compound, space group, system, observed, theory, result
NaCoF3, Cmcm, -, -, DFT-PBE, density 3.914 g/cm³; mean distance to the nearest neighbour 2.109 Å; lattice constant a 3.061 Å; lattice constant b 10.30 Å; lattice constant c 7.474 Å; mean distance from the Co site to its 6 nearest neighbours 2.062 Å
AuAgHg6, R-3m, -, -, DFT-PBE, density 12.20 g/cm³; mean distance to the nearest neighbour 2.956 Å; lattice constant a 4.594 Å; lattice constant c 33.71 Å; mean distance from the Hg site to its first shell of neighbours 3.499 Å
ordered PbGe0.5Si0.5O4, P3m1, -, -, DFT-PBEsol, density 3.616 g/cm³; mean distance to the nearest neighbour 1.800 Å; lattice constant a 5.659 Å; lattice constant c 10.65 Å; mean distance from the Pb site to its 4 nearest neighbours 2.004 Å
Ag1 Au1 Sn8, C222, -, -, DFT-PBEsol, density 8.355 g/cm³; mean distance to the nearest neighbour 2.861 Å; mean distance from the Ag site to its 8 nearest neighbours 2.881 Å
Cu2 Zn1, I4/mmm, -, -, DFT-r2SCAN, density 8.766 g/cm³; mean distance to the nearest neighbour 2.500 Å; lattice constant a 2.899 Å; lattice constant c 8.674 Å; mean distance from the Zn site to its 14 nearest neighbours 2.678 Å
La1 O3 Y1, P3m1, -, -, DFT-PBEsol, density 6.263 g/cm³; mean distance to the nearest neighbour 2.308 Å; lattice constant a 3.779 Å; lattice constant c 5.913 Å; mean distance from the Y site to its 4 nearest neighbours 2.221 Å
TaAsCl, P-6m2, P-6m2 order with 0% unlike pairs, -, PBE+D3(BJ), density 8.691 g/cm³; mean distance to the nearest neighbour 2.577 Å; lattice constant a 3.233 Å; lattice constant c 24.59 Å
Hf1 O6 Pb1 Sr2, P4/m, -, -, DFT-PBE, density 7.479 g/cm³; mean distance to the nearest neighbour 2.204 Å; lattice constant a 5.851 Å; lattice constant c 4.260 Å; mean distance from the Pb site to its 6 nearest neighbours 2.168 Å
PbZnO2, P4mm, -, -, rVV10, density 7.625 g/cm³; mean distance to the nearest neighbour 2.139 Å; lattice constant a 4.045 Å; lattice constant c 4.054 Å; mean distance from the Pb site to its 4 nearest neighbours 2.401 Å
Br1 Cl1 Zr1, P4/nmm, -, -, DFT-PBE, density 4.939 g/cm³; mean distance to the nearest neighbour 2.796 Å; lattice constant a 4.642 Å; lattice constant c 6.446 Å; mean distance from the Zr site to its 8 nearest neighbours 2.829 Å
Hf2 O8 Ta1 Zr1, Pmm2, -, -, DFT-PBEsol, density 9.720 g/cm³; mean distance to the nearest neighbour 2.069 Å; lattice constant a 3.564 Å; lattice constant b 3.567 Å; lattice constant c 10.18 Å; mean distance from the Ta site to its 4 nearest neighbours 2.048 Å
Ag6 Cl8 Hg1, Fm-3m, -, -, DFT-PBEsol, density 5.811 g/cm³; mean distance to the nearest neighbour 2.699 Å; lattice constant a 10.89 Å; mean distance from the Hg site to its 6 nearest neighbours 2.670 Å
InAlSe3, R-3c, -, -, DFT-PBE, density 5.334 g/cm³; mean distance to the nearest neighbour 2.585 Å; lattice constant a 6.797 Å; lattice constant c 17.68 Å; mean distance from the Se site to its 3 nearest neighbours 2.586 Å
Ca1 Cl1 F1, P4/nmm, -, "a = 3.894, c = 6.818 Å (PbFCl type, single crystal, X-ray diffraction)", DFT (LDA), density 3.298 g/cm³; mean distance to the nearest neighbour 2.495 Å; lattice constant a 3.788 Å; lattice constant c 6.634 Å; mean distance from the Ca site to its 4 nearest neighbours 2.301 Å
CuCrO2, C2/m, -, -, DFT-PBE, density 5.551 g/cm³; mean distance to the nearest neighbour 1.894 Å; lattice constant a 5.081 Å; lattice constant b 3.009 Å; lattice constant c 6.000 Å; β of the conventional cell 105.8 °
Ga1 O3 Sc1, R-3, -, -, DFT-PBEsol, density 5.098 g/cm³; mean distance to the nearest neighbour 1.968 Å; lattice constant a 5.157 Å; lattice constant c 13.80 Å; mean distance from the Sc site to its 6 nearest neighbours 2.113 Å
Ga5PSb4, Imm2, -, -, DFT-PBE, density 5.144 g/cm³; mean distance to the nearest neighbour 2.572 Å; lattice constant a 4.299 Å; lattice constant b 21.49 Å; lattice constant c 6.057 Å; mean distance from the P site to its 4 nearest neighbours 2.458 Å
TiP, Fm-3m, -, TiP (phase not stated): density 4.08 g/cm³ (hexagonal), DFT-PBEsol, density 4.366 g/cm³; mean distance to the nearest neighbour 2.466 Å; lattice constant a 4.932 Å; mean distance from the P site to its 6 nearest neighbours 2.466 Å
cubic SrSnO3, -, -, "SrSnO3 (perovskite, Pnma): density 6.434 g/cm³ (from unit-cell volume)", DFT-PBEsol, density 6.311 g/cm³; mean distance to the nearest neighbour 2.198 Å; lattice constant a 4.060 Å; mean distance from the Sn site to its 6 nearest neighbours 2.030 Å
Al1 As5 Ga3 Tl1, R3m, -, -, DFT-r2SCAN, density 5.583 g/cm³; mean distance to the nearest neighbour 2.474 Å; lattice constant a 4.086 Å; lattice constant c 50.31 Å; mean distance from the As site to its 4 nearest neighbours 2.509 Å
Mg2Hg3O5, Imm2, -, -, DFT-PBEsol, density 8.074 g/cm³; mean distance to the nearest neighbour 2.050 Å; lattice constant a 3.420 Å; lattice constant b 17.61 Å; lattice constant c 4.987 Å; mean distance from the O site to its 4 nearest neighbours 2.149 Å
Mo7 Ru1, P2/m, -, -, DFT-PBE, density 10.32 g/cm³; mean distance to the nearest neighbour 2.705 Å; lattice constant a 2.735 Å; lattice constant b 8.870 Å; lattice constant c 5.209 Å; β of the conventional cell 100.3 °
As2 Fe1 V1, P-3m1, -, -, DFT-PBEsol, density 7.442 g/cm³; mean distance to the nearest neighbour 2.408 Å; lattice constant a 3.328 Å; lattice constant c 5.968 Å; mean distance from the Fe site to its 6 nearest neighbours 2.382 Å
ordered GaSb0.8As0.2, R3m, -, -, DFT-PBEsol, density 5.515 g/cm³; mean distance to the nearest neighbour 2.586 Å; lattice constant a 4.266 Å; lattice constant c 52.19 Å; mean distance from the Sb site to its 4 nearest neighbours 2.631 Å